Simulation summary

- Lu<sub>5</sub>In [P4/mmm], at the lattice parameters of Y<sub>5</sub>In: DFT (PBEsol) average nearest-neighbour interatomic distance 3.392 angstrom, average distance from the Lu site to its 12 nearest neighbors 3.486 angstrom
- cubic zinc dioxide, +1% (110) biaxial strain, out-of-plane dimension fixed: DFT (r2SCAN) average nearest-neighbour interatomic distance 1.693 angstrom, minimum first-shell distance around O 1.485 angstrom, longest center-to-vertex distance in the O coordination polyhedron 1.485 angstrom
- Ti<sub>3</sub>TaNb<sub>2</sub>W<sub>3</sub>Al<sub>3</sub> [Imm2], +2% (001) biaxial strain, out-of-plane dimension fixed: DFT (r2SCAN) average nearest-neighbour interatomic distance 2.805 angstrom, minimum first-shell distance around Ta 2.804 angstrom, longest center-to-vertex distance in the Ta coordination polyhedron 2.810 angstrom
- SiTe [Cmc21], -3% biaxial strain in the (010) plane, other dimensions held: r²SCAN+D3(BJ) average nearest-neighbour interatomic distance 2.420 angstrom, minimum first-shell distance around Si 2.331 angstrom, longest center-to-vertex distance in the Si coordination polyhedron 2.508 angstrom
- CuPt-type GaAs<sub>0.5</sub>Sb<sub>0.5</sub>, +3% (0001) biaxial strain, out-of-plane dimension fixed: DFT (r2SCAN) average nearest-neighbour interatomic distance 2.549 angstrom, minimum first-shell distance around As 2.476 angstrom, longest center-to-vertex distance in the As coordination polyhedron 2.595 angstrom
- AcCuOTe [P4/nmm], +2% (001) biaxial strain, out-of-plane dimension fixed: DFT (r2SCAN) average nearest-neighbour interatomic distance 2.597 angstrom, minimum first-shell distance around Te 2.685 angstrom, longest center-to-vertex distance in the Te coordination polyhedron 2.685 angstrom
- SnPbGe4 [Imm2], +4.5% shear strain between [010] and [100]: DFT (r2SCAN) average nearest-neighbour interatomic distance 2.548 angstrom, minimum first-shell distance around Sn 2.657 angstrom, longest center-to-vertex distance in the Sn coordination polyhedron 2.856 angstrom
- SrCu2 [Fd-3m], on the lattice of SrPt2: DFT (r2SCAN) average nearest-neighbour interatomic distance 2.927 angstrom, average distance from the Cu site to its 6 nearest neighbors 2.767 angstrom
- MoAs [P-6m2], -3% uniaxial strain along [0001], other dimensions held: DFT (r2SCAN) average nearest-neighbour interatomic distance 2.518 angstrom, minimum first-shell distance around As 2.518 angstrom, longest center-to-vertex distance in the As coordination polyhedron 2.518 angstrom
- Al<sub>4</sub>NP<sub>2</sub>As [Cm], at the lattice parameters of Ga<sub>4</sub>NP<sub>2</sub>As: DFT (r2SCAN) average nearest-neighbour interatomic distance 2.162 angstrom, first-shell ⟨d⟩ at the Al site 2.237 angstrom
- MgLa<sub>2</sub>O<sub>4</sub> [Imma], at the lattice parameters of MgY<sub>2</sub>O<sub>4</sub>: DFT (r2SCAN) average nearest-neighbour interatomic distance 2.105 angstrom, first-shell ⟨d⟩ at the La site 2.262 angstrom
- Ge<sub>2</sub>Si<sub>2</sub>C [R3m], +2.4% (0001) biaxial strain, out-of-plane dimension fixed: DFT (r2SCAN) average nearest-neighbour interatomic distance 2.162 angstrom, minimum first-shell distance around Si 1.881 angstrom, longest center-to-vertex distance in the Si coordination polyhedron 2.401 angstrom
- zirconium(IV) molybdate [C2/c], uniaxially strained by -2.25% along [001], zero transverse strain: DFT (r2SCAN) average nearest-neighbour interatomic distance 1.825 angstrom, minimum first-shell distance around Zr 2.134 angstrom, longest center-to-vertex distance in the Zr coordination polyhedron 2.260 angstrom
- Ti<sub>2</sub>CSi [Pmn2<sub>1</sub>], at the lattice parameters of Zr<sub>2</sub>CSi: DFT (PBEsol) average nearest-neighbour interatomic distance 2.265 angstrom, first-shell ⟨d⟩ at the Ti site 2.440 angstrom
- CdAg [I4<sub>1</sub>/amd], at the lattice parameters of AuAg: DFT (r2SCAN) average nearest-neighbour interatomic distance 2.905 angstrom, average distance from the Cd site to its 12 nearest neighbors 2.908 angstrom
- BaNbP<sub>2</sub>O<sub>8</sub> [C2/m], uniaxially strained by +2.25% along [100], zero transverse strain: DFT (r2SCAN) average nearest-neighbour interatomic distance 1.675 angstrom, minimum first-shell distance around P 1.509 angstrom, longest center-to-vertex distance in the P coordination polyhedron 1.552 angstrom
- CeCuGe [P6<sub>3</sub>/mmc], +1.6% (0001) biaxial strain, out-of-plane dimension fixed: DFT (PBEsol) average nearest-neighbour interatomic distance 2.685 angstrom, minimum first-shell distance around Ce 3.128 angstrom, longest center-to-vertex distance in the Ce coordination polyhedron 3.128 angstrom
- Cd<sub>2</sub>MgSe<sub>2</sub>Te [Immm], at the lattice parameters of Pb<sub>2</sub>MgSe<sub>2</sub>Te: DFT (r2SCAN) average nearest-neighbour interatomic distance 2.968 angstrom, average distance from the Cd site to its 6 nearest neighbors 3.056 angstrom
- lanthanum orthotantalate [Cmc2<sub>1</sub>], -3.6% (010) biaxial strain, out-of-plane dimension fixed: DFT (r2SCAN) average nearest-neighbour interatomic distance 1.995 angstrom, minimum first-shell distance around O 1.877 angstrom, longest center-to-vertex distance in the O coordination polyhedron 2.068 angstrom
- Ti<sub>2</sub>HfSb [P4/mmm], at the lattice parameters of Ti<sub>2</sub>NbSb: DFT (r2SCAN) average nearest-neighbour interatomic distance 2.862 angstrom, average distance from the Hf site to its 10 nearest neighbors 2.930 angstrom
- YAsO<sub>3</sub> [R3m], at the lattice parameters of InAsO<sub>3</sub>: DFT (r2SCAN) average nearest-neighbour interatomic distance 1.842 angstrom, average distance from the Y site to its 6 nearest neighbors 2.205 angstrom
- ordered MnS<sub>0.25</sub>Te<sub>0.75</sub> [R3m], at the lattice parameters of Zn<sub>4</sub>STe<sub>3</sub>: DFT (r2SCAN) average nearest-neighbour interatomic distance 2.538 angstrom, average distance from the Mn site to its 4 nearest neighbors 2.585 angstrom
- CuAgMnSnSe<sub>4</sub> [I-4], at the lattice parameters of CuAgHgSnSe<sub>4</sub>: DFT (r2SCAN) average nearest-neighbour interatomic distance 2.510 angstrom, average distance from the Mn site to its 4 nearest neighbors 2.599 angstrom
- Tl<sub>4</sub>PI [R-3m], at the lattice parameters of Cs<sub>4</sub>PI: DFT (r2SCAN) average nearest-neighbour interatomic distance 3.384 angstrom, first-shell ⟨d⟩ at the Tl site 3.884 angstrom
- TaRuC [P-62m], at the lattice parameters of ZrRuC: DFT (r2SCAN) average nearest-neighbour interatomic distance 2.373 angstrom, average distance from the Ta site to its 11 nearest neighbors 2.677 angstrom
- MgNb<sub>2</sub>Si<sub>2</sub> [P4/mbm], at the lattice parameters of MgMo<sub>2</sub>Si<sub>2</sub>: DFT (PBEsol) average nearest-neighbour interatomic distance 2.479 angstrom, average distance from the Nb site to its 6 nearest neighbors 2.553 angstrom
- 2H-niobium(IV) selenide [P6<sub>3</sub>/mmc], +1.5% [1-100]/[0001] shear strain: r²SCAN+D3(BJ) average nearest-neighbour interatomic distance 2.597 angstrom, minimum first-shell distance around Se 2.596 angstrom, longest center-to-vertex distance in the Se coordination polyhedron 2.600 angstrom
- BaCaAuGa [R3m], at the lattice parameters of BaCaIrGa: DFT (r2SCAN) average nearest-neighbour interatomic distance 2.880 angstrom, average distance from the Au site to its 3 nearest neighbors 2.496 angstrom
- YAlSbAsO<sub>8</sub> [I-4m2], at the lattice parameters of YScSbAsO<sub>8</sub>: DFT (r2SCAN) average nearest-neighbour interatomic distance 1.861 angstrom, average distance from the Al site to its 4 nearest neighbors 2.057 angstrom
- Rb<sub>2</sub>PdF<sub>3</sub>Cl [Amm2], +6.75% [001]/[010] shear strain: hybrid DFT (HSE06) average nearest-neighbour interatomic distance 2.281 angstrom, minimum first-shell distance around Rb 2.850 angstrom, longest center-to-vertex distance in the Rb coordination polyhedron 3.039 angstrom
- Zn<sub>2</sub>HgSe<sub>2</sub>Te [Cm], +0.75% [100]/[010] shear strain: DFT (r2SCAN) average nearest-neighbour interatomic distance 2.538 angstrom, minimum first-shell distance around Se 2.458 angstrom, longest center-to-vertex distance in the Se coordination polyhedron 2.626 angstrom
- Mo<sub>2</sub>Cu<sub>3</sub>Ni [P-6m2], at the lattice parameters of Mo<sub>2</sub>Ru<sub>3</sub>Ni: DFT (PBEsol) average nearest-neighbour interatomic distance 2.601 angstrom, average distance from the Cu site to its 12 nearest neighbors 2.682 angstrom